Calculated properties

With DFT-PBE, we obtain for a sheet of ordered MoS0.5Se1.5 (uniaxial ε = +1% along the shortest lattice translation) (remark: without LO-TO splitting) a top zone-centre optical mode of 400 cm⁻¹.
Calculations on Cs4RhAgC4 in P-3m1 with PET-OMat-S (machine-learned potential) (remark: without LO-TO splitting) yield a top zone-centre optical mode of 1760 cm⁻¹.
With PET-OMAD-S (machine-learned potential), we obtain for HfSiGe2 in P-4m2 (remark: without LO-TO splitting) a top zone-centre optical mode of 355 cm⁻¹.
With MACE-MPA-0 (machine-learned potential), we obtain for GeV4C4Sn in P3m1 (remark: without LO-TO splitting) a top zone-centre optical mode of 588 cm⁻¹.
Calculations on Ba2S3 in I41md (+4.5% uniaxial deformation along [001], cell otherwise fixed) with DFT-PBEsol (remark: without LO-TO splitting) yield a top zone-centre optical mode of 471 cm⁻¹.
With DFT-PBEsol, we obtain for Ga3PAs2 in P3m1 (remark: without LO-TO splitting) a top zone-centre optical mode of 354 cm⁻¹.
Calculations on 1T-PdTe2 (at 6 gigapascals) with DFT-PBE (remark: without LO-TO splitting) yield a top zone-centre optical mode of 190 cm⁻¹.
Calculations on CoNi3Si8 in Pmmm (+2% biaxial strain parallel to (001)) with PET-MAD-S 1.6 (machine-learned potential) (remark: without LO-TO splitting) yield a top zone-centre optical mode of 391 cm⁻¹.